Calculated properties

| formula | case | functional | remark | result |
|---|---|---|---|---|
| amorphous indium zinc oxide with an atomic In:Zn ratio of 1:1 | O atom (bonded to 3 In and 1 Zn; 2.71 Å from the defect) at interstitial H (charge -1; as H on metal; nearest metals In at 1.7 Å, In at 1.9 Å, In at 2.7 Å, In at 2.8 Å and In at 3.4 Å) | HSE06 on r2SCAN geometries | such values missed their lab check; a learned potential made the glass; usually not the lowest form at this charge | quadrupole coupling C_Q of ¹⁷O 1.63 MHz |
| dissociation of gaseous IrO into Ir and O atoms | - | CCSD(T)//ωB97X-D3(BJ) | not checked against measurements; some of this molecule's thresholds have a large triples correction; includes a large, rough spin-orbit shift; a ground state's spin is unsure | bond dissociation energy at 0 K 4.63 eV |
| interstitial O in a stack of monoclinic HfO2(010) between W(110) electrodes with 5.6 more O per nm² | interface 1, 1.5 Å from the electrode's surface plane, 9.4×10¹³ /cm² | LAK | one site in one model; not checked against measurements | formation energy at the electrode's Fermi level (against O2 molecules) -3.91 eV |
| aqueous Si(OSiH₃)F₂-OSiH₃ + HF + H₃O⁺ reaction (Si–O cleavage, SiO₂ cluster model) | explicit solvation by 3 extra waters, 1 molar etchant in preassociated form, associative channel | PBE0-D3(BJ)/SMD//B3LYP-D4 | this method missed its lab check; the change with temperature is unreliable | log10 of the Eyring rate per bond in s⁻¹ (80 °C, 1 mol/L of preassociated etchant) 3.0 |
| gas-phase reaction SiMe3(NC4H8) + H2O → SiMe2(NC4H8)(OH) + CH4 | NC4H8: pyrrolidino | transition-state theory on ωB97M-V//PBE0-D3(BJ) | not checked against measurements; the barrier from the reactants' complex may be much higher | log10 of the rate per molecule in s⁻¹ under 100 Pa of the co-reactant (200 °C) -18.6; log10 of the rate per molecule in s⁻¹ under 100 Pa of the co-reactant (300 °C) -15.0; log10 of the rate per molecule in s⁻¹ under 100 Pa of the co-reactant (400 °C) -12.5 |
| amorphous Al₂O₃ surface with an OH density of 7.2 nm⁻² | reaction O-H* + MoO2Br2 → O-MoO2Br* + HBr at a full inhibitor layer of acetic acid (bound by AcOH + OH* → C2H3O2* + H2O; 5.4 per nm²), less one molecule per cell,, surface cell area 1.11 nm², p = 10 Pa | transition-state theory on r2SCAN+rVV10 | not checked against measurements; one patch of a glass that a learned potential made; the reference layer relaxed to a lower form; the slab has a lower form; with estimated vibrations | log10 of the prefactor of the reaction from the adsorbed state in s⁻¹ (400 °C) 13.2 |
| amorphous In-Ga-Zn oxide (In:Ga:Zn = 3:1:2) | O atom (neighbours Zn at 1.89 Å (which has 4 O), In at 2.06 Å (5 O), In at 2.14 Å (5 O), In at 2.52 Å (6 O); 3.4 Å from the defect) at an O vacancy (charge 0; the missing O was bonded to 2 In, 1 Ga and 1 Zn; nearest metals In at 1.5 Å, In at 1.7 Å, Ga at 2.3 Å, Zn at 2.9 Å and Ga at 3.4 Å), 1 eV broadening, energy scale calibrated to ZnO's measured peak | LAK with a full core hole on r2SCAN geometries | not checked against measurements; a learned potential made the glass; includes a lasting rearrangement of the glass | peak cross-section of the O K-edge absorption (1st of 4 peaks) 0.91 Mb; peak cross-section of the O K-edge absorption (2nd of 4 peaks) 0.74 Mb; peak cross-section of the O K-edge absorption (3rd of 4 peaks) 0.56 Mb; peak cross-section of the O K-edge absorption (4th of 4 peaks) 0.48 Mb |
| gaseous TiMeF | name: fluoro(methyl)titanium | binary-encounter-Bethe (BEB) theory on Hartree-Fock orbitals with an ωB97M-V threshold | not checked against measurements; Hartree-Fock's electronic state may differ from DFT's | peak total electron-impact ionization cross section 7.77 Å²; electron energy at the peak of the ionization cross section 82 eV |